Simulation summary

formula, system, functional, remark, result
glassy GeSe, "one H2 molecule, at one cell's bottleneck, in a ring of 11 Ge and 5 Se atoms, centred 2.08 Å from the nearest atom of the undisturbed glass, closest contact H to Se 2.41 Å, at the transition state", r2SCAN+rVV10, a learned potential made the glass, harmonic vibrational frequency of the guest's highest mode with the glass atoms frozen 4290 cm-1; 2nd highest harmonic frequency of the guest (host atoms fixed) 750 cm-1; 3rd highest harmonic frequency of the guest (host atoms fixed) 480 cm-1; harmonic vibrational frequency of the guest's 4th highest mode with the glass atoms frozen 340 cm-1; harmonic vibrational frequency of the guest's 5th highest mode with the glass atoms frozen 130 cm-1
glassy Ta₃N₅, "one triplet O2 molecule, most stable site in a single supercell, center 1.89 Å from the nearest unperturbed host atom, shortest guest–host distance d(O–N) = 2.27 Å, static", r2SCAN+rVV10, "a learned potential made the glass; bonds of the glass change; the search can miss sites where the gas takes an electron or reacts; for the intact gas, which may also react with the glass; the gas is partly an ion, which semilocal DFT favours; some of the gas's spin passes to the glass", harmonic vibrational frequency of the guest's highest mode with the glass atoms frozen 950 cm-1; 2nd highest harmonic frequency of the guest (host atoms fixed) 480 cm-1; 3rd highest harmonic frequency of the guest (host atoms fixed) 350 cm-1; harmonic vibrational frequency of the guest's 4th highest mode with the glass atoms frozen 280 cm-1; harmonic vibrational frequency of the guest's 5th highest mode with the glass atoms frozen 250 cm-1; harmonic vibrational frequency of the guest's 6th highest mode with the glass atoms frozen 230 cm-1